Task: estimate the r²SCAN+rVV10 result for initially bare amorphous InGaZnO4, after replacing 12.0 O per nm² by S (1.16 nm² cell) (remark: a rebuilt layer, which a real surface needn't reach; one patch of a glass that a learned potential made; the slab may be too thin).
Answer: energy of the highest occupied electronic state in the slab's upper half, with the vacuum level at zero -6.75 eV and lowest empty level of the top half of the slab, measured from vacuum -4.11 eV

Task: estimate the r²SCAN on r²SCAN+rVV10 geometries result for a C atom (bonded to O and 3 C; one of 3 alike) of gaseous tris(tert-butoxy)(hydroxy)silane (Si(OH)(OtBu)3) (molecule in vacuo).
Answer: Q_Bader of C (ground state) 0.54 e and net Bader charge of the core-ionized carbon atom, core-hole charge included -0.52 e

Q: What does rev-vdW-DF2 give for an ordered monolayer of the phosphonic acid C6H7O3P (R-PO(OH)2 → RPO3H* + ½ H2, R = phenyl) on bare Ru(0001) (3.17 molecules per nm², 1 per cell) (remark: this kind of calculation missed its lab check; such changes were mostly too negative)?
A: The work function shift relative to the uncoated surface is -2.50 eV.

Task: estimate the ωB97X-D3(BJ) result for gaseous SnMe3Br⁺ (doublet, cation of: bromotrimethyltin).
Answer: shortest central atom–ligand distance d(Sn–C) 2.098 Å, longest centre–ligand distance r_max(Sn–C) 2.487 Å, distance between Sn and Br 2.408 Å, smallest Br–Sn–C bond angle 94 deg, largest ∠Br–Sn–C 113 deg and minimum bond angle θ(C–Sn–C) 98 deg

Task: estimate the LDA result for Ba:ZrO2 in the antipolar Pbca phase, 3.12 cation% Ba, with compensating V_O on 1.56% of O sites (film constrained in plane to the (001) net of the polar phase, biaxially strained by -3%, own lowest-energy orientation, alloy modeled by one Zr31BaO63 SQS) (remark: not checked against measurements).
Answer: shortest cell edge in the pseudocubic setting 4.867 Å, intermediate pseudocubic lattice parameter 5.075 Å and maximum pseudocubic lattice parameter 5.278 Å

Q: What does one-shot HSE06 on r²SCAN+rVV10 orbitals and geometries give for a vacuum-separated HfO2 (001) slab containing 6 cation planes and constructed from the nonpolar orthorhombic structure (space group Pbcn) (planes indexed using lattice constants 4.9, 5.7, 5.2 Å, after adsorption of 1 H2O on each face of the 28 Å² cell) (remark: not checked against measurements; sensitive to the arrangement of H)?
A: The ΔIP vs. bare film (bulk VBM reference, mean of both surfaces) is -0.93 eV.

Task: estimate the r²SCAN+rVV10 result for adsorbed Ta cluster of size n = 5 on Cu(100) (most stable 3D or vertical isomer).
Answer: minimum Ta-Ta interatomic distance in the cluster 2.54 Å, closest contact with a surface Cu atom 2.57 Å, Σq_Bader over the cluster atoms 1.65 e, ms of the cluster (Hirshfeld, net) 0.0 μB and metal–support adhesion energy of the whole cluster, with the free cluster held in its adsorbed shape (positive if bound) 11.61 eV

Q: What does r²SCAN-D4//PBE0-D3(BJ) give for the gas-phase reaction TaF5(C2H4) → TaF5 + C2H4 (remark: not checked against measurements)?
A: The bond dissociation enthalpy, ΔH_298 is 39.2 kJ/mol.

Task: estimate the B2GP-PLYP-D3(BJ)//ωB97X-D3(BJ) result for the gas-phase dissociation N2O → N2 + O (parent molecule: nitrous oxide) (remark: not checked against measurements).
Answer: bond cleavage energy at 0 K 1.70 eV

Q: What does ωB97X-D3(BJ) give for gaseous Sc(NH2)2⁻ (singlet, anion of: diamidoscandium)?
A: The Sc(center)–N(ligand) distance is 2.005 Å and the bond angle ∠(N–Sc–N) is 125 deg.

Task: estimate the r²SCAN ΔSCF on r²SCAN+rVV10 geometries result for a Si atom (in C7H8OSi; bonded to O and C, and to 2 O of the surface) of the adsorbed product of the step O-H* + O-SiPh(OMe)2* → (O)2SiPh(OMe)* + MeOH (earlier: SiPh(OMe)3 binds at O-H and loses OMe as MeOH) on SiO2 (amorphous, 4.1 surface OH per nm²) (at a coverage of 0.69/nm²) (remark: not checked against measurements; one small patch, and a learned potential made the glass; the surface is metastable, as it has a lower form; the product may have lower forms).
Answer: core-level Si 2p3/2 binding-energy shift (relative to Si bonded to 3 O and C in gaseous SiPh(OMe)3) 0.96 eV, initial-state part of the Si 2p3/2 shift (relative to Si bonded to 3 O and C in gaseous SiPh(OMe)3) 1.60 eV and final-state (screening) part of the Si 2p3/2 shift (relative to Si bonded to 3 O and C in gaseous SiPh(OMe)3) -0.64 eV

Q: What does RPBE//r²SCAN+rVV10 give for the etch step CH3F(g) → CH3 (on 1 O) + F (on 1 Ti) (CH3F breaking its C-F bond) on clean anatase TiO2 (001) slab (1.28 nm² surface cell) (remark: not checked against measurements; a higher saddle may lie on the way; the saddle covers only a later part of the step; the saddle covers only part of the step)?
A: The reverse barrier is 3.01 eV.

Task: estimate the RPBE on rescaled rev-vdW-DF2 geometries result for a single Zr dopant replacing a host atom 4.3 Å under the Rh(111) surface (remark: the same calculation in rev-vdW-DF2 missed its lab check on pure metals).
Answer: formation energy of substitutional Zr on the Rh site (referenced to the elemental solids) -2.09 eV

Q: What does HSE06 on r²SCAN+rVV10 geometries give for an Mg_Al–O_N complex at the 180° domain wall lying in the (21-30) plane of wurtzite AlN (IDB* wall with one kink per 2.5 unit cells, moving by kink propagation, q = 0, defect sites (0.333, 0.667, 0) and (-0.333, 0.333, 0) in the non-polar parent cell, wall area per defect 82 Å²) (remark: not checked against measurements)?
A: The overall energy barrier for the domain wall to pass the defect, easier direction is 1.224 eV, the overall activation energy for the domain wall to cross the defect, harder direction is 1.266 eV and the barrier to domain-wall motion in the defect-free reference, same wall area is 1.011 eV.

Q: What does r²SCAN ΔSCF give for an In atom (with a share of the trapped electrons; neighbours O at 2.12, 2.14 and 2.30 Å; nearest metal Ga at 2.71 Å; 2.6 Å from the defect) at an O vacancy holding one H (charge -1; as H on metal; the missing O was bonded to 1 Ga and 2 Zn; nearest metals Zn at 2.0 Å, Zn at 2.0 Å, Ga at 2.1 Å, In at 2.6 Å and Ga at 3.3 Å) in a-InGaZnO (In:Ga:Zn = 5:1:3) (remark: not checked against measurements; a learned potential made the glass; metals trap two of the electrons, and in HSE06 such forms are almost never as stable as charge +1; without the cell's charged background, about 0.2 eV higher per unit of positive charge)?
A: The core-electron binding energy shift ΔCEBE of In 3d from the In mean in the defect-free film is -0.10 eV.

Task: estimate the rev-vdW-DF2//r²SCAN+rVV10 result for NH2 adsorbed on amorphous Si3N4 with 4.3 NH2 and 4.3 NH per nm² (undissociated, 0.86 molecules/nm²) (remark: not checked against measurements; one small patch, and a learned potential made the glass; the surface is metastable, as it has a lower form; a bond of the surface opens).
Answer: adsorption energy (negative if bound) -1.86 eV

Task: estimate the ωB97M-V//ωB97X-D3(BJ) result for gaseous HfCl3(Me-amd) (name: trichloro(N,N'-dimethylacetamidinato)hafnium).
Answer: root-mean-square radius of the excess electron's orbital at the optimized anion geometry 2.0 Å

Task: estimate the ωB97M-V/C-PCM//B3LYP-D4 with no outer waters and a literature proton hydration energy result for the aqueous equilibrium [La(H2O)9]³⁺ ⇌ [La(OH)(H2O)7]²⁺ + H2O + H⁺ (remark: the same calculation in ωB97M-V/SMD missed its lab check).
Answer: pKa value at 25 °C 7.9

Task: estimate the r²SCAN+SOC result for epsilon-hafnium dihydride (r2SCAN-optimized geometry).
Answer: ballistic conductance per unit area across the (001) plane 0.339 ×10¹⁵ S/m², ballistic conductance per unit area across the (100) plane 0.331 ×10¹⁵ S/m², ballistic conductance per unit area across the (110) plane 0.314 ×10¹⁵ S/m², ballistic conductance per unit area across the (101) plane 0.335 ×10¹⁵ S/m² and ballistic conductance per unit area across the (111) plane 0.331 ×10¹⁵ S/m²

Task: estimate the optB88-vdW on rev-vdW-DF2 geometries result for an ordered monolayer of the phosphonic acid C6H7O3P (R-PO(OH)2 → RPO3H* + ½ H2, R = phenyl) on bare Au(111) (remark: this kind of calculation missed its lab check; without the herringbone reconstruction).
Answer: molecular areal density of lowest energy per molecule (candidates 3.43, 3.92 and 4.58) 4.58 molecules/nm²

Task: estimate the HSE06 on r²SCAN geometries result for an O atom (neighbours Zn at 2.00 Å (which has 4 O), Zn at 2.04 Å (4 O), Zn at 2.16 Å (4 O), In at 2.19 Å (5 O); 2.37 Å from the defect) at interstitial H (charge 0; as H on metal; nearest metals Zn at 1.6 Å, Zn at 1.8 Å, In at 2.7 Å, Zn at 2.9 Å and Zn at 2.9 Å) in amorphous indium zinc oxide with an atomic In:Zn ratio of 1:5 (remark: a learned potential made the glass; the structure isn't a minimum in HSE06; this form is never the stable one in HSE06).
Answer: s-projected atomic spin population (PAW sphere) 0.006 electrons and p-orbital spin population in the atom's PAW sphere 0.124 electrons

Q: What does r²SCAN give for an O vacancy close to the interface of polar 4H-SiC surfaces with nitrided SiO2 (3.9 Å into the amorphous SiO2 from interface 1, the Si face, (0001), of 4H-SiC against nitrided SiO2, at a site bonded to 2 Si, Fermi level at the VBM of 4H-SiC, against O2 molecules) (remark: one site in one model; not checked against measurements)?
A: The ΔEf, charge state +1 is 6.66 eV, the ΔEf, charge state 0 is 6.25 eV and the ΔEf, charge state -1 is 9.22 eV.

Task: estimate the rev-vdW-DF2//r²SCAN+rVV10 result for the reaction NH2(surface) + HBr(g) → Br(surface) + NH3(g) on slab of AlN(0001) passivated with NH2 on ¾ of its uppermost Al atoms and NH3 on the remaining ¼, after one-for-one replacement of NH2 by Br to a coverage of 9.0 Br/nm² (1.00 nm² surface cell) (remark: not checked against measurements; a rebuilt layer, which a real surface needn't reach; the polar slab has an unscreened field).
Answer: mean differential reaction energy over the range from zero to this coverage -0.40 eV and mean reaction energy between 6.0 nm⁻² and this coverage 0.03 eV

Task: estimate the ωB97M-V//ωB97X-D3(BJ) result for gaseous Ge(OMe)3⁺ (cation of: trimethoxogermanium).
Answer: ground-state spin multiplicity (2S + 1) 1

Task: estimate the HSE06 on r²SCAN+rVV10 geometries result for wurtzite AlN with Ge replacing Al at the 180° domain wall on (10-10) (zigzag inversion domain boundary (IDB*), charge state q = +1, one defect per 185 Å² of wall) (remark: not checked against measurements; uncorrected for its images' field, which can attract the wall).
Answer: defect–wall interaction energy, with attraction counted as positive 0.020 eV and absolute energy difference between the two domains 0.000 eV

Q: What does LDA give for an uncharged 180° domain wall in an SnS-type monolayer of GeSe (started on a row with an upper metal, two walls per 10 cells) (remark: not checked against measurements; the walls overlap; the wall may be at a saddle, and functionals differ widely)?
A: The DW energy EDW (negative if the striped state is preferred) is 29.51 meV/Å and the maximum polar displacement between domain walls normalized to the single-domain value is 0.80.

Task: estimate the PBEsol result for HfO2, tetragonal, S.G. P42/nmc, 18.8% of cation sites occupied by Sn (0 GPa, Hf26Sn6O64 quasirandom supercell, single configuration) (remark: the same calculation in r2SCAN+rVV10 missed its lab check; the tetragonal cell is distorted, and is tetragonal only on average).
Answer: E − E_Pca2_1 49.5 meV per formula unit

Q: What does r²SCAN-D4/SMD//B3LYP-D4 with 12 explicit outer waters give for aqueous complex formation ([Mn(H2O)6]^2+ + C3H3N2^- = [Mn(C3H4N2)(OH)(H2O)4]^+ + H2O) (ligand, in any protonation state: imidazole) (remark: the same calculation in ωB97M-V/SMD missed its lab check; the method's mean absolute error on like measurements is 1.9 log units)?
A: The log K for binding at 25 °C is 10.9.

Task: estimate the r²SCAN result for Pd incorporated on the Cu sublattice in CuAl2 (copper dialuminide) (No. 140) (chemical-potential range limited by precipitation of the pure elements or by vacancies forming spontaneously, without other compounds as competing phases) (remark: not checked against measurements).
Answer: defect formation energy of dissolved Pd, Cu-rich chemical potentials, bulk Pd reference -1.08 eV and defect formation energy of dissolved Pd, Al-rich chemical potentials, bulk Pd reference -1.57 eV

Task: estimate the HSE06 on r²SCAN+rVV10 geometries result for Ga:Hf0.5Zr0.5O2 in the antipolar Pbca phase, 6.25 cation% Ga, with compensating V_O on 1.56% of O sites (film constrained in plane to the (001) net of the polar phase, biaxially strained by +3%, own lowest-energy orientation, alloy modeled by one Hf15Zr15Ga2O63 SQS) (remark: not checked against measurements).
Answer: excess energy over the monoclinic thin film 124.9 meV per formula unit

Task: estimate the B2GP-PLYP-D3(BJ)//ωB97X-D3(BJ) result for the reaction W(CO)5(PH3)(g) + e⁻ → W(CO)5⁺(g) + PH3(g) + 2e⁻ (remark: not checked against measurements).
Answer: thermodynamic threshold energy at 0 K 10.27 eV

Task: estimate the r²SCAN with HSE06 band edges result for interstitial Si in Ta3N5 (Cmcm) (with chemical potentials relative to the elements of -1.62 eV for Si) (remark: a lower state may be missing; not checked against measurements).
Answer: formation energy at the VBM for charge state +4 -4.42 eV, formation energy at the VBM for charge state +2 -0.17 eV and ΔHf (EF = E_VBM + Eg/2) 0.12 eV